Calculated properties

When the gas-phase reaction Al(CH3CH(CH2)CH3)2I → Al(CH3CH(CH2)CH3)2 + I is calculated with a collision-limit estimate on ωB97M-V//PBE0-D3(BJ) with Lindemann falloff (remark: not checked against measurements), the upper-limit log10 k (k in s⁻¹) at 300 °C with 100 Pa of N2 as bath gas is -16.8.
When the gas-phase reaction Al(N(CH3)2)2(MeCp) → Al(N(CH3)2)2 + MeCp is calculated with a collision-limit estimate on CCSD(T)//PBE0-D3(BJ) with Lindemann falloff (remark: not checked against measurements), the upper-limit log10 k (k in s⁻¹) at 300 °C with 100 Pa of N2 as bath gas is -7.7.
We ran a collision-limit estimate on PBE0-D3(BJ) with Lindemann falloff on the gas-phase reaction Al(CH3CH(CH2)CH3)2(CH3O) → Al(CH3CH(CH2)CH3)(CH3O) + CH3CH(CH2)CH3 (remark: not checked against measurements) and found that its upper-limit log10 k (k in s⁻¹) at 300 °C with 100 Pa of N2 as bath gas is -7.8.
We ran a collision-limit estimate on r²SCAN-D4//PBE0-D3(BJ) with Lindemann falloff on the gas-phase reaction vtms → Si(CH3)3 + CH2CH (vtms: vinyltrimethylsilane, SiC5H12) (remark: not checked against measurements) and found that its upper-limit log10 k (k in s⁻¹) at 300 °C with 100 Pa of N2 as bath gas is -16.0.